Calculated properties

BiY$_{2}$Te [R-3m], I$_{Te}$ defect, 1 in 7 | DFT-LDA (remark: doubtful: it includes the strain energy of another functional's geometry) | substitutional energy 0.8 eV
barium tetrafluorobromate [I-4], O$_{F}$ defect (site 2 of 4), 1 in 32 | MS1 (remark: doubtful: it includes the strain energy of another functional's geometry) | substitutional energy 2.1 eV